DFT results

Compound & Space group & Case & Theory & Remark & Result \\
\hline
silanol-terminated SiO2 (α-cristobalite, (101) face) with 4.9 single ≡Si–OH sites per nm² & - & C atom (in C9H21HfO3; bonded to H, O and 2 C; one of 3 alike) of the adsorbed product of the step O-H* + Hf(OiPr)4 → O-Hf(OiPr)3* + iPrOH, coverage 0.61 per nm² & r²SCAN on r²SCAN+rVV10 geometries & the product may have lower forms & Bader effective charge of carbon in the ground state 0.57 e; final-state Bader charge of C, including the core-hole charge -0.51 e; Bader electrons gained by the adsorbate upon core-hole creation (overestimates the charge transfer) 0.09; range (max − min) of C 1s shifts over like atoms in the initial-state approximation 0.07 eV \\
OH-terminated amorphous Al2O3 (7.2 OH nm⁻²) & - & C atom (in a molecule with no bond to the surface; bonded to 2 O and C) of intact adsorbed CF3COOH, coverage 0.90 per nm² & r²SCAN on r²SCAN+rVV10 geometries & one small patch, and a learned potential made the glass; the surface is metastable, as it has a lower form; at best metastable, as a reacted form is lower; less sure, as electrons probably drifted into a level that the hole pulls down & final-state Bader charge of C, including the core-hole charge 0.60 e; Bader electrons gained by the adsorbate upon core-hole creation (overestimates the charge transfer) 0.26 \\
clean RuAl(110) surface & - & C atom (in C2H6Al; bonded to 3 H and Al, and to Ru of the surface) of reacted AlMe2Cl (split into C2H6Al (on Ru) and Cl (on Al and Ru)), coverage 1.00 per nm² & r²SCAN on r²SCAN+rVV10 geometries & other products may be lower & Bader effective charge of carbon in the ground state -0.56 e; final-state Bader charge of C, including the core-hole charge -1.30 e; Bader electrons gained by the adsorbate upon core-hole creation (overestimates the charge transfer) 0.63 \\
2H-MoS2 & - & carbon–carbon complex (CS–CS), 2H polytype, at the measured lattice, charge 0, atom: C with 1 C at 1.72 Å and 3 Mo at 2.02 to 2.03 Å, part of the defect & DFT-r2SCAN & - & ground-state partial charge on carbon from Bader analysis -0.79 e \\
clean Ru(0001) & - & C atom (bonded to H and 2 C, and to Ru of the surface) of intact adsorbed (benzene)(1,3-cyclohexadiene)ruthenium, coverage 0.99 per nm² & r²SCAN on r²SCAN+rVV10 geometries & partly dissociated, with a bond stretched by over 18%; at best metastable, as a reacted form is lower & Bader effective charge of carbon in the ground state -0.10 e; final-state Bader charge of C, including the core-hole charge -1.12 e; Bader electrons gained by the adsorbate upon core-hole creation (overestimates the charge transfer) 0.90 \\
Pt & Fm-3m & interstitial C, most stable site, C next to 4 Pt & DFT-r2SCAN & run without spin, though r2SCAN would give the crystal moments & partial charge on carbon from Bader analysis -0.21 e; V_Bader(C) 6.5 Å³ \\
bare Cu(111) & - & C atom (bonded to 2 H, O and C) of intact adsorbed EtOH, coverage 1.14 per nm² & r²SCAN on r²SCAN+rVV10 geometries & - & Bader effective charge of carbon in the ground state 0.47 e \\
bare Si(100), with buckled dimers (p(2×2)) & - & C atom (bonded to 3 H and C; C-C 1.51 Å) of intact adsorbed AlEt3, coverage 0.85 per nm² & r²SCAN on r²SCAN+rVV10 geometries & at best metastable, as a reacted form is lower & Bader effective charge of carbon in the ground state 0.02 e; final-state Bader charge of C, including the core-hole charge -1.07 e; Bader electrons gained by the adsorbate upon core-hole creation (overestimates the charge transfer) 0.22 \\
Mo(110) with one threefold-site O atom per two top-layer Mo atoms (2×1 periodicity) & - & C atom (bonded to 3 H and Hf) of intact adsorbed HfCp2Me2, coverage 0.89 per nm² & r²SCAN on r²SCAN+rVV10 geometries & at best metastable, as a reacted form is lower; the hole is probably overscreened in this small cell & final-state Bader charge of C, including the core-hole charge -1.22 e; Bader electrons gained by the adsorbate upon core-hole creation (overestimates the charge transfer) 0.61 \\
bare Ir(111) & - & C atom (bonded to 3 H and C) of intact adsorbed EtCOOH, coverage 0.98 per nm² & r²SCAN on r²SCAN+rVV10 geometries & the hole is probably overscreened in this small cell & final-state Bader charge of C, including the core-hole charge -1.11 e; Bader electrons gained by the adsorbate upon core-hole creation (overestimates the charge transfer) 0.35 \\
4H-SiC & P6_3mc & hydrogen–chlorine complex (H_i–Cl_C), 4H polytype, charge +2, on the C site with 4 Si at 1.89 Å, atom: C with 4 Si at 1.83 to 1.90 Å, 3.2 Å from the defect & DFT-r2SCAN & - & ground-state partial charge on carbon from Bader analysis -2.72 e; defect-induced change in the Bader charge on carbon 0.01 e \\
clean Rh(111) & - & C atom (in CH; bonded to H, and to 3 Rh of the surface) of reacted CH2 (split into CH (on Rh) and H (on Rh)), coverage 1.01 per nm² & r²SCAN on r²SCAN+rVV10 geometries & other products may be lower & Bader effective charge of carbon in the ground state -0.38 e; final-state Bader charge of C, including the core-hole charge -0.94 e; Bader electrons gained by the adsorbate upon core-hole creation (overestimates the charge transfer) 1.24 \\